compound, space group, system, method, remark, result
Pb3S2Te, "C2/m, No. 12", -, HSE06, -, lattice constant a 7.575 Å; lattice constant b 13.05 Å; lattice constant c 4.330 Å; density 7.695 g/cm³; mean distance to the nearest neighbour 2.994 Å; mean distance from S to its 6 nearest neighbours 3.036 Å
SbSeCl, C2/m, "sheet, 2 layers", r2SCAN+D3(BJ), -, calculated smallest direct gap 1.452 eV
KRhF6, "R-3, No. 148", -, LDA, -, calculated band gap 0.00 eV
Si4CGe3, Pmm2, "Pb substituting for Si (site 8 of 8), 6.25% Pb", PBEsol, -, density of states within about 0.4 eV of the Fermi level 0.117 states/eV per atom
NbMo4SSe9, -, two-dimensional structure, r2SCAN+SOC, doubtful, work function 5.58 eV
Pt2Pd5, "C2/m, No. 12", -, HSE12s, -, density of states within about 0.2 eV of the Fermi level 1.283 states/eV per atom
Pt3In, "I4/mmm, No. 139", -, OFR2, doubtful: it includes the strain energy of another functional's geometry, formation energy -0.32 eV per atom
PdPtNi2Si4, "Pm, No. 6", -, PBEsol, -, bulk modulus 186 GPa
Nb2VC2, "C2/m, No. 12", -, r2SCAN, -, formation energy -0.66 eV per atom
RhPd3Te6, "R3, No. 146", "neutral H at an interstitial site (H_i), 30-atom cell, chemical potentials of the pure elements", r2SCAN, doubtful: it includes the strain energy of another functional's geometry, formation energy 0.63 eV
ZrSn2Se6, "R-3, No. 148", "two-dimensional structure, 3L", HSE06+D3, -, mean distance to the nearest neighbour 2.694 Å; height between the outermost atoms 15.89 Å; mean spacing of the layers 6.379 Å
PtPd4Cu3, "Pmma, No. 51", "neutral antisite Cu on the Pt sublattice (Cu_Pt), 32-atom cell, chemical potentials of the pure elements", r2SCAN+SOC, doubtful: it includes the strain energy of another functional's geometry, formation energy -0.03 eV
Hf8B5C3, "I4/mmm, No. 139", -, HSE06, doubtful: it includes the strain energy of another functional's geometry, energy of mixing from HfC and HfB in the Fm-3m structure 28.56 meV/atom
ZrPt2S2Se4, "Cm, No. 8", -, TASK, -, calculated band gap 1.10 eV
V2MoSi, "P42/mmc, No. 131", -, optB88-vdW, -, calculated band gap 0.00 eV
(100)-oriented Ir2Pt surface, "I4/mmm, No. 139", 6.8 Å thick film, r2SCAN, -, mean distance to the nearest neighbour 2.607 Å; distance between the film's outermost nuclei 5.298 Å; shortest distance between two atoms 2.580 Å
YZnGeN3, "Cc, No. 9", "Ga replacing Ge (Ga_Ge), 1 of 6 replaced", r2SCAN, -, lattice constant a 10.36 Å; lattice constant b 5.914 Å; lattice constant c 5.186 Å; mean distance from the doped site to its 4 nearest neighbours 1.941 Å; change in volume per atom 0.156 %
(010)-oriented MoInO4 surface, "Cmmm, No. 65", 10.2 Å thick film, HSE06, doubtful: it includes the strain energy of another functional's geometry, surface energy 0.85 J/m²
Li2CaMgCl6, R3, "Sb substituting for Mg, 1 in 4", DSH, -, calculated gap between filled and empty levels 3.921 eV; net spin moment of the cell 1 μB; largest spin moment on one atom 0.657 μB
Ge2As2Te5, "P-3m1, No. 164", "Ir replacing Ge (Ir_Ge), 1 of 8 replaced", optB86b-vdW, doubtful: it includes the strain energy of another functional's geometry, substitution energy 0.66 eV
Cd2Hg2STe3, Cm, "(010) surface, 11.2 Å film", HISS, -, calculated smallest direct gap 1.671 eV
(100)-oriented BaNiSi surface, "P4/nmm, No. 129", 6.0 Å thick film, r2SCAN, -, work function 2.63 eV
In3Ga2Al3As8, "Cm, No. 8", "Se replacing As (Se_As) (site 4 of 8), 1 of 24 replaced", r2SCAN+SOC, doubtful: it includes the strain energy of another functional's geometry, substitution energy 0.37 eV
fluorite-type PtSn2, Fm-3m, "Ni substituting for Pt, 1 in 8", BEEF-vdW, -, density of states within about 0.4 eV of the Fermi level 0.414 states/eV per atom
(100)-oriented Sc3Sb2Te surface, "C2/m, No. 12", 14.5 Å thick film, r2SCAN+SOC, -, work function 3.57 eV
Hf3TiMo2C4N2, C2, -, TM, -, volume 11.1 Å³ per atom
Y2Se2Te, "Immm, No. 71", "I replacing Te (I_Te), 1 of 7 replaced", vdW-DF-C09, doubtful: it includes the strain energy of another functional's geometry, substitution energy -0.44 eV
ScMnRuSi2, I-4m2, "(100) surface, 7.7 Å film", r2SCAN, -, mean distance to the nearest neighbour 2.464 Å; distance between the film's outermost nuclei 6.091 Å; shortest distance between two atoms 2.344 Å
RuCuAl2, Fm-3m, -, MACE-MPA-0 (machine-learned potential), -, lowest optical phonon at the zone centre (negative if imaginary) 149.1 cm⁻¹
stannite Ag2CdGeSe4, I-42m, "Ni substituting for Ag, 1 in 10", LDA, -, net spin moment of the cell 1.074 μB; largest spin moment on one atom 0.658 μB
BiSF, "P3m1, No. 156", "two-dimensional structure, number of layers: 1", r2SCAN+rVV10, doubtful: it includes the strain energy of another functional's geometry, formation energy -1.30 eV per atom
Ag9Cu, "C2/m, No. 12", -, PET-OMAD-S (machine-learned potential), -, shear modulus (Hill average) 38.14 GPa; Young's modulus (Hill average) 103.3 GPa; Poisson's ratio (Hill average) 0.354; longitudinal speed of sound in a polycrystal 3.981 km/s; transverse speed of sound in a polycrystal 1.892 km/s; elastic Debye temperature 250.9 K